Computed values

Within DFT-r2SCAN, tetragonal Ti<sub>2</sub>LiSb<sub>3</sub> in P-4m2, No. 115 (in the unit cell of Ti<sub>2</sub>ZnSb<sub>3</sub>) is found to have an average nearest-neighbour interatomic distance of 2.786 angstrom and an avg. NN distance at the Li site (8 neighbors) of 2.823 angstrom.
tetragonal LaTiN<sub>2</sub> in P4/mmm, No. 123 (in the unit cell of LaMoN<sub>2</sub>) was studied in DFT-r2SCAN, where its average nearest-neighbour interatomic distance equals 2.186 angstrom and its avg. NN distance at the Ti site (4 neighbors) equals 2.021 angstrom.
Within DFT-r2SCAN, Ti2Ge in I4/mcm (on the lattice of Hf2Ge) is found to have an average nearest-neighbour interatomic distance of 2.768 angstrom and an avg. NN distance at the Ti site (15 neighbors) of 3.204 angstrom.
monoclinic Y<sub>4</sub>S<sub>5</sub>Te in C2/m, No. 12 (in the unit cell of Bi<sub>4</sub>S<sub>5</sub>Te) was studied in DFT-r2SCAN, where its average nearest-neighbour interatomic distance equals 2.750 angstrom and its avg. NN distance at the Y site (6 neighbors) equals 2.893 angstrom.
Within DFT-r2SCAN, monoclinic ScAlN<sub>2</sub> in Cm, No. 8 (in the unit cell of GaAlN<sub>2</sub>) is found to have an average nearest-neighbour interatomic distance of 1.873 angstrom and an avg. NN distance at the Sc site (4 neighbors) of 2.002 angstrom.
cubic TaRuAs in F-43m, No. 216 (+3% biaxial strain in (111), no Poisson relaxation) was studied in DFT-r2SCAN, where its average nearest-neighbour interatomic distance equals 2.590 angstrom, its distance from tantalum to the closest atom in its first coordination shell equals 2.586 angstrom and its first-shell Ta bond distance (max.) equals 2.636 angstrom.
cubic La<sub>2</sub>Hf<sub>2</sub>O<sub>7</sub> in Fd-3m, No. 227 (in the unit cell of Lu<sub>2</sub>Hf<sub>2</sub>O<sub>7</sub>) was studied in DFT-r2SCAN, where its average nearest-neighbour interatomic distance equals 2.086 angstrom and its avg. NN distance at the La site (8 neighbors) equals 2.447 angstrom.
rhombohedral Cd<sub>4</sub>Zn<sub>3</sub>S<sub>6</sub>Se in R3m, No. 160 (+1% biaxial strain in (0001), no Poisson relaxation) was studied in DFT-HSE06, where its average nearest-neighbour interatomic distance equals 2.460 angstrom, its distance from selenium to the closest atom in its first coordination shell equals 2.468 angstrom and its first-shell Se bond distance (max.) equals 2.601 angstrom.
zinc-blende BeSe (+1% biaxial strain in (001), no Poisson relaxation) was studied in DFT-r2SCAN, where its average nearest-neighbour interatomic distance equals 2.250 angstrom, its distance from beryllium to the closest atom in its first coordination shell equals 2.250 angstrom and its first-shell Be bond distance (max.) equals 2.250 angstrom.
orthorhombic K<sub>2</sub>ZnSe<sub>2</sub> in Ibam, No. 72 (in the unit cell of K<sub>2</sub>ZnTe<sub>2</sub>) was studied in DFT-HSE06, where its average nearest-neighbour interatomic distance equals 2.929 angstrom and its avg. NN distance at the Se site (2 neighbors) equals 2.564 angstrom.
Within DFT-r2SCAN, orthorhombic Ga<sub>3</sub>AlAs<sub>3</sub>N in Pmm2, No. 25 (in the unit cell of Ga<sub>3</sub>AlP<sub>3</sub>N) is found to have an average nearest-neighbour interatomic distance of 2.154 angstrom and an avg. NN distance at the As site (4 neighbors) of 2.358 angstrom.
Within DFT-HSE06, monoclinic Ga<sub>2</sub>Al<sub>2</sub>As<sub>3</sub>Sb in C2, No. 5 (-3% biaxial strain in (001), no Poisson relaxation) is found to have an average nearest-neighbour interatomic distance of 2.433 angstrom, a distance from antimony to the closest atom in its first coordination shell of 2.560 angstrom and a first-shell Sb bond distance (max.) of 2.587 angstrom.
hexagonal ScSeH in P-6m2, No. 187 (in the unit cell of ScSH) was studied in DFT-r2SCAN, where its average nearest-neighbour interatomic distance equals 2.244 angstrom and its avg. NN distance at the Se site (12 neighbors) equals 2.685 angstrom.
hexagonal YZrIn in P6<sub>3</sub>/mmc, No. 194 (in the unit cell of ScZrIn) was studied in DFT-r2SCAN, where its average nearest-neighbour interatomic distance equals 2.965 angstrom and its avg. NN distance at the Y site (11 neighbors) equals 3.147 angstrom.
Within DFT-r2SCAN, MoP2 in C2/m (on the lattice of NbP2) is found to have an average nearest-neighbour interatomic distance of 2.467 angstrom and an avg. NN distance at the Mo site (8 neighbors) of 2.594 angstrom.
tetragonal W<sub>4</sub>AlGe in I422, No. 97 (in the unit cell of Ta<sub>4</sub>AlGe) was studied in DFT-r2SCAN, where its average nearest-neighbour interatomic distance equals 2.626 angstrom and its avg. NN distance at the W site (15 neighbors) equals 3.067 angstrom.
Mo3Rh in Pm-3n (on the lattice of Nb3Rh) was studied in DFT-r2SCAN, where its average nearest-neighbour interatomic distance equals 2.650 angstrom and its avg. NN distance at the Mo site (14 neighbors) equals 2.991 angstrom.
Within DFT-HSE06, trigonal BaPbSO<sub>6</sub> in P312, No. 149 (in the unit cell of RaPbSO<sub>6</sub>) is found to have an average nearest-neighbour interatomic distance of 1.855 angstrom and an avg. NN distance at the Ba site (6 neighbors) of 2.747 angstrom.
Within DFT-PBEsol, orthorhombic Ca<sub>2</sub>FeO<sub>3</sub> in Immm, No. 71 (in the unit cell of Sr<sub>2</sub>FeO<sub>3</sub>) is found to have an average nearest-neighbour interatomic distance of 2.098 angstrom and an avg. NN distance at the Ca site (7 neighbors) of 2.571 angstrom.
rhombohedral Pb<sub>3</sub>GeO<sub>8</sub> in R-3, No. 148 (in the unit cell of Sn<sub>3</sub>GeO<sub>8</sub>) was studied in DFT-r2SCAN, where its average nearest-neighbour interatomic distance equals 1.937 angstrom and its avg. NN distance at the Pb site (6 neighbors) equals 2.110 angstrom.
Within DFT-r2SCAN, Rb2CdZrO4 in I-4 (on the lattice of K2CdZrO4) is found to have an average nearest-neighbour interatomic distance of 2.181 angstrom and an avg. NN distance at the Rb site (4 neighbors) of 2.756 angstrom.
Within HSE06+D3, trigonal HfPtS<sub>4</sub> in P-3m1, No. 164 (+2% biaxial strain in (0001), no Poisson relaxation) is found to have an average nearest-neighbour interatomic distance of 2.467 angstrom, a distance from platinum to the closest atom in its first coordination shell of 2.396 angstrom and a first-shell Pt bond distance (max.) of 2.396 angstrom.
Within DFT-r2SCAN, orthorhombic TiNi in Pmma, No. 51 (in the unit cell of TiPd) is found to have an average nearest-neighbour interatomic distance of 2.576 angstrom and an avg. NN distance at the Ni site (12 neighbors) of 2.776 angstrom.
Y3Ru2Ni in P4/mmm (+2% biaxial strain in the (110) plane, other dimensions held) was studied in DFT-r2SCAN, where its average nearest-neighbour interatomic distance equals 2.930 angstrom, its distance from yttrium to the closest atom in its first coordination shell equals 2.909 angstrom and its first-shell Y bond distance (max.) equals 3.024 angstrom.